DFT results

## K2ZrTaO6 [Fm-3m, #225], Nb replacing Zr, 1 out of 4
r2SCAN+SOC results
substitution energy E_sub: -0.44 eV

## NaSrAs [F-43m, #216], (110) facet, d_slab = 7.6 Å
optB88-vdW results
E_vac − E_VBM: 3.75 eV

## TaSn4Se10 [P-3m1, #164], Nb replacing Sn (site 2 of 2), 1 out of 12
optPBE-vdW results
density of states within about 0.4 eV of the Fermi energy: 0.234 states/eV per atom

## Cu3GeO4, (010)-oriented film, approximately 11 Å thick, indexed in the ordered unit cell, with Se on the outermost O sites
DFT (PBEsol) results
remark: doubtful
total magnetic moment per atom: 0.05 μB per atom

## RuO3 [P6_322, #182], (11-20) facet, d_slab = 7.1 Å
HSE06 hybrid DFT results
density of states within about 0.2 eV of the Fermi energy: 0.288 states/eV per atom

## ZrRhPdAu [Pmmm], Co substituting for Pd, 1 in 8
HSE06 hybrid DFT results
density of states within about 0.4 eV of the Fermi energy: 0.069 states/eV per atom

## Fe4NiAl5 [P4/mmm, #123], (110) facet, d_slab = 6.1 Å
HSE06 hybrid DFT results
total magnetic moment per atom: 1.00 μB per atom

## Co2AlSi [Fm-3m, #225], (110) facet, d_slab = 7.9 Å
WC results
total magnetic moment per atom: 0.00 μB per atom

## In2Ga3N5 [I-4m2]
r2SCAN meta-GGA results
lattice constant a: 3.306 Å
lattice parameter c: 23.68 Å

## Ti5NbAl6 [Immm, #71]
DFT (PBEsol) results
remark: without LO-TO splitting
highest phonon wavenumber at q = 0 (without LO–TO splitting): 331 cm-1

## Ca5CoO6 [C2/m], neutral H interstitial, 36-atom cell
r2SCAN meta-GGA results
max. displacement of host atoms: 0.483 Å

## ScAu2Si [Cmcm]
r2SCAN meta-GGA results
density of states within about 0.2 eV of the Fermi energy: 0.362 states/eV per atom

## ZrTaC2, (010)-oriented film, approx. thickness 9 Å, Al instead of the outermost Ta
GAM results
WF: 4.02 eV

## α-Ti2O3, (11-20) facet, d_slab = 10.1 Å
MVS results
EA: 3.65 eV

## Zr4NiS8 [C2/m, #12], (100) facet, d_slab = 4.2 Å
DFT (PBEsol) results
surface energy σ: 1.18 J/m2

## CaMnRuGe2 [I-4m2, #119], (100) facet, d_slab = 4.0 Å
r2SCAN meta-GGA results
remark: doubtful: it includes the strain energy of another functional's geometry
surface energy σ: 1.37 J/m2

## MoTaAs3 [C2/m, #12]
MACE-MPA-0 (machine-learned potential) results
G_Hill: 74.55 GPa
polycrystalline Young's modulus (Hill): 187.7 GPa
Γ-point frequency of the computational cell's topmost phonon branch: 245.4 cm-1
polycrystalline Poisson's ratio ν (Hill average): 0.259
polycrystalline longitudinal sound velocity: 5.008 km/s
transverse elastic wave velocity in the polycrystal: 2.856 km/s

## TaMoCo4 [C2/m, #12], neutral antisite Ta on the Co sublattice (site 3 of 3), supercell of 36 atoms
r2SCAN+rVV10 results
density of states within about 0.4 eV of the Fermi energy: 1.096 states/eV per atom
electron spin polarization in an energy window around EF: -15.79 %
total spin moment ms of the cell: 39.74 μ_B
highest spin moment of any atom: 1.761 μ_B

## SrSnO3 [R-3c, #167], Pb replacing Sn, 1 out of 8
MACE-MPA-0 (machine-learned potential) results
substitution energy E_sub: 2.64 eV

## Zr2PdNiGe4 [Pm, #6]
DFT (PBEsol) results
density of states within about 0.4 eV of the Fermi energy: 0.363 states/eV per atom

## Au5InSn6 [P-3m1, #164], Zn replacing Sn (site 3 of 3), 1 out of 18
HSE06 hybrid DFT results
remark: doubtful: it includes the strain energy of another functional's geometry
substitution energy E_sub: 0.20 eV

## CdHgS2, (100) film, about 10 Å thick ({110} on the underlying cubic axes), with Te for the outermost S
DFT (PBEsol) results
mean nearest-neighbour (NN) spacing: 2.536 Å
z_max − z_min of the atomic positions: 9.456 Å
distance from a substituent to the closest unsubstituted atom of the slab: 2.711 Å

## Ti2WAl [P4/mmm, #123], (110) facet, d_slab = 11.4 Å
HSE06 hybrid DFT results
density of states within about 0.2 eV of the Fermi energy: 0.656 states/eV per atom

## Ti3Ir2NiInAl2 [Amm2, #38], neutral antisite Al on the Ir sublattice, 27-atom supercell, referenced to the pure elements
DFT (PBEsol) results
formation energy: 1.42 eV

## Ta3Ge2 [P4/mbm, #127], (100) facet, d_slab = 13.6 Å
PET-MAD-S 1.6 (machine-learned potential) results
surface energy σ: 2.32 J/m2

## SrAg6F8 [R-3, #148], Cl replacing F (7-fold site), 1 out of 24
DFT-LDA results
calculated largest eigenvalue gap in the neighborhood of the Fermi level: 0.673 eV
calculated energy gap between occupied and unoccupied states: 0.673 eV

## Au5Sb3 [Pmm2, #25], neutral vacancy on the Sb sublattice (site 1 of 3), in the gold-rich limit, using a cell of 32 atoms
TM results
remark: doubtful: it includes the strain energy of another functional's geometry
formation energy: 0.48 eV

## BeZnTe2 [P3m1], (11-20) surface, 10.3 Å film
HSE06 hybrid DFT results
mean nearest-neighbour (NN) spacing: 2.462 Å
film thickness (nucleus to nucleus): 8.916 Å
minimum atomic pair distance r_min: 2.364 Å

## Ta2Al [I4/mcm, #140], (101) facet, d_slab = 5.9 Å
HSE06 hybrid DFT results
remark: doubtful: it includes the strain energy of another functional's geometry
surface energy σ: 2.55 J/m2

## VRh5, (010)-oriented film, ≈11-Å-thick layer
PBEsol+DMFT results
calculated bandgap: 0.00 eV

## Hf5S3Se5Te2 [P3m1, #156]
r2SCAN+D3(BJ) results
lattice constant a: 3.750 Å
lattice parameter c: 31.24 Å

## Ge3Bi2S6 [R3m], neutral Bi interstitial, 33-atom cell
r2SCAN+rVV10 results
density of states within about 0.4 eV of the Fermi energy: 0.152 states/eV per atom